Simulation summary

Compound; Symmetry; System; Method; Remark; Result
HfSi2; Cmcm; randomly placed Hf atoms on Si sites, 5.9 per 100 lattice sites, or 9% of the Si sites, atoms at rest, averaged over directions; r2SCAN + Kubo-Greenwood on PBEsol geometries; "not checked against measurements; many defects may have changed form on relaxing; a cell changed shape, which a film might not allow"; "electrical resistivity in the T → 0 limit 179 μΩ cm; specific residual resistivity of the defects ρ0/c 30 μΩ cm per % of sites"
the reaction SiH2Br* → SiHBr* + H* on W(110); -; -; r2SCAN+rVV10//rev-vdW-DF2; the same calculation in rev-vdW-DF2 missed its lab check; activation energy (Ea) relative to the adsorbed reactant state 0.03 eV
Ir4 cluster adsorbed on monolayer WS₂; -; lowest-energy structure found, unreacted with the surface; rev-vdW-DF2; "the same calculation in r2SCAN+rVV10 missed its lab check; rests on an intact structure that is metastable against reacting with the surface"; fragmentation energy into adsorbed clusters of 2 and 2 atoms 4.16 eV
Zn-Ti co-doped wurtzite GaN with 25% Zn and 25% Ti on the cation sites; -; stress-free, single Ga₂₄Zn₁₂Ti₁₂N₄₈ special quasirandom structure, collective polarization reversal through the hexagonal-BN-like intermediate; r2SCAN+rVV10; -; "mean anion displacement relative to the cations 1.247 angstrom; effective charge per anion over the polarisation reversal path -2.97 e"
polar orthorhombic HfO₂ (space group 29) with a cation-site Zr fraction of 50%; -; zero pressure, single Hf₁₆Zr₁₆O₆₄ SQS realization, uniform (no nucleation or domain walls) switching via Pbcm with through-plane O displacement past the cations; r2SCAN+rVV10; -; "V/N_cation at the transition state 32.65 Å3; calculated band-gap energy (at the transition state) 4.66 eV"
F-covered Re(0001) (1.0 F atoms per nm² on the terrace); -; etch step *ReF + *F → ReF2(g) (the Re is an adatom, and takes F from the terrace), 1.05 nm² surface cell; r2SCAN+rVV10; "not checked against measurements; the open-shell product is less sure"; "reaction energy to the separated products 5.66 eV; E_des of the gaseous product 5.68 eV"
amorphous phase of InGaZnO₄ (270 K/ps quench); -; "O atom (bonded to 3 Ga; 2.98 Å from the defect) at an O vacancy holding one H (charge -1; as H on metal; the missing O was bonded to 1 In, 1 Ga and 2 Zn; nearest metals Ga at 1.9 Å, In at 2.2 Å, Zn at 2.2 Å, Zn at 2.7 Å and Zn at 3.6 Å)"; r2SCAN meta-GGA; "not checked against measurements; a learned potential made the glass; it may ionize in a larger cell; metals trap two of the electrons, and in HSE06 such forms are almost never as stable as charge +1; without the cell's charged background, about 0.2 eV higher per unit of positive charge; with the core hole its sign may differ"; "ΔEB(O 1s, initial state) with respect to the pristine-film O average -0.03 eV; O 1s BE shift (initial state only, same atom, defective minus pristine) -0.11 eV"
m-hafnium dioxide; -; gold interstitial (Auᵢ), N↑ − N↓ equivalent to 0 μB at q = +1 and 1 μB at q = 0; HSE06 hybrid DFT; "one charge is never the lowest (negative U); the host also self-traps holes; such values missed their lab check"; PL FWHM (0 K, hole capture, initial charge 0) 0.52 eV
gaseous (2,4-dimethylpentadienyl)(ethylcyclopentadienyl)ruthenium (Ru(EtCp)(dmpd)); -; "C atom (bonded to 3 H and C; C-C 1.50 Å; one of 2 alike), isolated molecule"; HSE06 ΔSCF on r2SCAN+rVV10 geometries; its lab check passed, but lacked some of these elements; "C 1s XPS binding energy on the vacuum scale with single-line experimental calibration 290.29 eV; C 1s CLS relative to C coordinated to 4 H in an isolated CH₄ molecule -0.55 eV"
gaseous MoO2Cl2(AsH3); -; name: (arsine)dichlorodioxomolybdenum; ωB97M-V//ωB97X-D3(BJ); -; "As 4p contribution to the orbital from which the electron is removed in vertical ionisation 40 %; Cl 3p contribution to the orbital from which the electron is removed in vertical ionisation 33 %; As 4s contribution to the orbital from which the electron is removed in vertical ionisation 9 %; H 1s contribution to the orbital from which the electron is removed in vertical ionisation 8 %; O 2p contribution to the orbital from which the electron is removed in vertical ionisation 7 %; root-mean-square orbital radius r_rms of the electron removed by vertical ionization 2.2 angstrom"
amorphous SiBCN with 8 at.% H (Si₂₈B₂₄N₅₄C₈H₁₀ model); -; reaction Si-N + NH3 → Si-NH2 + H-N of one molecule with one Si-N bond, one site selected as typical, initial bond length 1.67 Å, attacked Si linked to 3 N and 1 C, leaving-group N to 3 Si at 124° and 140° to the bond being broken; r2SCAN+rVV10; "the glass is a bond-switching model; this glass's gap and easiest reactions may be those of defects; the attacked bond doesn't fully break"; "calculated transition-state band gap at Γ 2.32 eV; calculated product-state energy gap of the cell at the Gamma point 2.31 eV"
monoclinic zirconium oxide; -; rhodium replacing zirconium (Rh_Zr), charge -1, atom: O with 1 Rh at 1.99 Å and 2 Zr at 2.05 to 2.09 Å, 2.0 Å from the defect; r2SCAN meta-GGA; -; "O Bader charge q (ground state) -1.15 e; shift in the QTAIM atomic charge of O from its value in the defect-free crystal 0.15 e"
monoclinic (P21/c) Hf0.5Zr0.5O2 with Sc on 6.25% of the cation sites and compensating vacancies on 1.56% of the O sites; -; clamped to the polar phase's (001) plane at +3% biaxial strain, in its own lowest orientation, one quasi-random Hf15Zr15Sc2O63 cell; DFT-LDA; not checked against measurements; "mean static relative permittivity at constant strain 18.5; static permittivity normal to the film at fixed strain, with its long axis in the film's plane and its twofold axis in the film's plane 20.3; average ion-clamped dielectric constant ε∞ 5.07; smallest principal value of εr^S (static) 16.0; intermediate principal component of the static permittivity tensor (clamped) 19.2; highest principal component of the static clamped-strain permittivity 20.3"
amorphous Si3N4 with 4.3 NH2 and 4.3 NH per nm²; -; "reaction Mo(NtBu)2(NMe2)2 → MoC12H30N4* (in which the surface's N-Si bond parts; Mo(NtBu)2(NMe2)2 = bis(tert-butylimido)bis(dimethylamido)molybdenum), 2.33 nm² cell"; rev-vdW-DF2//r2SCAN+rVV10; "not checked against measurements; its edge-sharing tetrahedra may be unusually reactive; one patch of a glass that a learned potential made; other bonds change too; the slab has a lower form"; adsorbed-product state energy with respect to the isolated reactants (with annealing of the surface) -1.55 eV
H out-diffusion at the Ru(0001) surface; -; the most weakly bound atom of an adsorbed layer of 10.5 H atoms/nm² (6 per cell), with the others left on the surface, from its most stable site 2.15 to 4.3 Å deep to that up to 2.15 Å deep, no tunneling; rev-vdW-DF2 + harmonic transition-state theory; not checked against measurements; "rate constant at 200 °C expressed as log₁₀(k/s⁻¹) 5.5; rate constant at 300 °C expressed as log₁₀(k/s⁻¹) 6.9; rate constant at 400 °C expressed as log₁₀(k/s⁻¹) 7.8"
Si(110) with a full monolayer of H in on-top sites; -; band of the umbrella of CH3 bonded to Si (3 modes per cell) at the reacting site after the step Si-H* + SiMe3(NMe2) → Si-SiMe3* + HNMe2, cell area 1.3 nm²; r2SCAN+rVV10; the product may have lower forms; "intensity-weighted ⟨ν̃_harm⟩ 1258 cm-1; harmonic wavenumber after deuteration (H → D) 991 cm-1"